Computed values

Q: What does r2SCAN+rVV10 give for cesium potassium magnesium bromide (Cs₂KMg₂Br₇) (I4/mmm)?
A: The DOS effective mass md* of the conduction band is 0.46 m₀, the effective DOS Nc (T = 300 K) is 7.7e+18 per cm³, the CB1–CB2 separation is 0.82 eV, the valence-band hole effective mass is 4.9 m₀, the hole density-of-states effective mass is 13 m₀ and the valence band effective density of states Nv at 300 K is 1.2e+21 per cm³.